{"compound": "C_3≡Si• defect near the interface of SiO2 on the polar faces of 4H-SiC", "system": "0.8 Å into the 4H-SiC from interface 1, the Si face, (0001), of 4H-SiC against SiO2, total charge 0, reaction: among the atoms of Si-H + H2S, a step that breaks Si-H and S-H and forms Si-H, Si-S and O-H", "method": "HISS", "remark": "one path at one site in one model; not checked against measurements", "IS energy vs. isolated neutral passivated site + H2S(g) [eV]": 0.84, "product-state energy referenced to the isolated neutral passivated defect and gaseous H2S [eV]": 1.88}